Calculated properties

compound & space group & functional & result \\
\hline
TaGeSb & P4/nmm & HSE06 hybrid DFT & computed band-gap energy 0.00 eV \\
KAgTiF$_6$ & P312 & r2SCAN+D3(BJ)-ATM & average volume per atom 16.8 Å³/atom \\
CaMoN$_2$ & P6$_3$/mmc & DFT (PBEsol) & minimum optical phonon frequency ω$_{min}$ at the Γ point (imaginary modes negative) 118.1 cm⁻¹ \\
Mg$_2$Sc$_6$N & Fm$\bar{3}$m & DFT (PBEsol) & isotropic Poisson ratio (VRH) 0.237; polycrystalline longitudinal sound velocity 6.389 km s⁻¹; transverse sound velocity v$_t$ of the polycrystalline aggregate 3.752 km s⁻¹; elastic-constant Debye temperature T$_D$ 451.7 K \\